{"compound": "monoclinic nitrogen(IV) oxide", "system": "pressurized to 2 GPa", "method": "HSE06+D3", "lowest zone-centre optic mode frequency (negative when imaginary) [cm^-1]": 60.07}
{"compound": "MgSbO2F", "space_group": "P21/m, monoclinic", "method": "rVV10", "computed bandgap [eV]": 3.44}
{"compound": "Al5P4As", "space_group": "Imm2, orthorhombic", "method": "DD-r2SCANH", "computed bandgap [eV]": 2.32}
{"compound": "BrF5", "space_group": "Cmc21", "system": "at 1.5 GPa", "method": "r2SCAN+D3(BJ)", "lattice parameter a [angstrom]": 6.143, "cell parameter along the b axis [angstrom]": 6.928, "unit-cell parameter c [angstrom]": 7.659, "calculated density [g/cm³]": 3.564, "mean distance to the closest neighbouring atom [angstrom]": 1.767, "minimum distance from F to its nearest neighbors [angstrom]": 1.714, "lab value": "BrF5 (Cmc21) at ambient pressure: density = 3.09 g/cm³ (212 K)"}
{"compound": "Hf3Rh6Zn2Ga", "space_group": "Immm", "system": "at 10 GPa", "method": "TM", "atomic volume [Å³ per atom]": 14.4}
{"compound": "Sn2GeSi5", "space_group": "P3m1, trigonal", "method": "TPSS", "density of electronic states g(E) within roughly 0.2 eV on either side of the Fermi level [states/eV per atom]": 0.086}
{"compound": "Ba2AgAuO4", "space_group": "C2/m", "system": "on the lattice of Sr2AgAuO4", "method": "DFT-r2SCAN", "remark": "without LO-TO splitting", "highest phonon wavenumber at q = 0 (without LO–TO splitting) [cm^-1]": 644}
{"compound": "VCo2Zn intermetallic", "space_group": "P4/mmm, tetragonal", "system": "under +3% shear between [110] and [001]", "method": "DFT-HSE06", "lowest zone-centre optic mode frequency (negative when imaginary) [cm^-1]": 172.8}
{"compound": "Hg6SeS5", "space_group": "P1", "method": "MACE-MPA-0+D3(BJ) (machine-learned potential)", "atomic volume [Å³ per atom]": 24.4}
{"compound": "potassium sodium tantalum oxide KNaTa2O6", "space_group": "Fm-3m, cubic", "method": "DFT-PBEsol", "electron effective mass m* [mₑ]": 0.39}
{"compound": "Zn3S2Te", "space_group": "I-4m2, tetragonal", "method": "DFT-HSE06", "lattice parameter a [angstrom]": 4.020, "unit-cell parameter c [angstrom]": 16.89, "calculated density [g/cm³]": 4.719, "mean distance to the closest neighbouring atom [angstrom]": 2.421, "minimum distance from Te to its nearest neighbors [angstrom]": 2.602, "d_max from Te to its first coordination shell [angstrom]": 2.602}
{"compound": "As2S2Se", "space_group": "R-3m, rhombohedral", "system": "lattice parameters set to Sb2S2Se values", "method": "HSE06+D3", "computed bandgap [eV]": 0.78, "lab value": "unstrained As2S2Se (amorphous): optical gap = 1.79 eV (298 K, glass; edge at 15% transmission, 0.178 cm thick (absorption about 8 cm-1), optical transmission)"}
{"compound": "CaNbOsGa", "space_group": "F-43m", "method": "DFT-PBEsol", "lowest zone-centre optic mode frequency (negative when imaginary) [cm^-1]": 148.9, "Δn (ne − no)": 0.000}
{"compound": "NbCo2Cu intermetallic", "space_group": "Fm-3m, cubic", "system": "(001)-plane biaxial strain: -1.5%", "method": "DFT-HSE06", "lowest zone-centre optic mode frequency (negative when imaginary) [cm^-1]": 204.7}
{"compound": "Ti2Pt3", "space_group": "I4/mmm", "method": "DFT-r2SCAN", "ΔHf [eV atom⁻¹]": -0.90}
{"compound": "strontium gallium oxide Sr2GaO4", "space_group": "I4/mmm, tetragonal", "method": "DFT-r2SCAN", "remark": "doubtful: the average over energy may be far from the value at the Fermi level itself, and can even change the other way", "density of electronic states g(E) within roughly 0.2 eV on either side of the Fermi level [states/eV per atom]": 1.344}